DFT results

[DFT-r2SCAN] In2Al3P5 (space group R3m): theoretical E_g = 1.63 eV
[DFT-HSE06] Sn2Ge3C (space group Cm, monoclinic): E_f = 0.38 eV per atom
[DFT (LDA)] CaAgRhH6 (space group F-43m), -1.5% uniaxial strain along [001]: volume = 8.8 A^3/atom
[PET-OMAD-S (machine-learned potential)] Cd6SeSTe4 (space group C2, monoclinic): volume = 28.0 A^3/atom
[DFT-HSE06] MoB (space group I41/amd), +1.6% biaxial strain in the (100) plane: theoretical E_g = 0.00 eV [observed: unstrained MoB (α, I41/amd): band gap 0 eV (metallic, no gap)]
[DFT-PBEsol] ordered HgS0.25Se0.25Te0.5 (space group Amm2, orthorhombic): E_f = -0.15 eV per atom
[DFT-PBEsol] cobalt digermanide (space group Fm-3m, cubic): E_f = -0.21 eV per atom
[rVV10] Hf2TaMoS4Se4 (space group C2/m, monoclinic) (remark: not the ground state): bulk elastic modulus = 33 GPa
[evGW0@PBEsol] NaLi3TiS4 (space group P-43m, cubic): theoretical minimum direct energy gap = 5.803 eV
[DFT-r2SCAN] Co4AlIn2Ge (space group Pmmm), +1.5% biaxial strain in the (001) plane: maximum distance from Co to its first-shell neighbors = 3.095 angstrom, perpendicular strain ε_⊥ along the (001) normal = -1.097 %
[evGW@r²SCAN] CuHg2ScSe4 (space group I-4, tetragonal), fixed CuHg2AlSe4 cell: theoretical E_g = 1.42 eV
[DFT-PBEsol] ordered Hg0.5Zn0.5SiBi2 (space group I-4, tetragonal): E_f = 0.26 eV per atom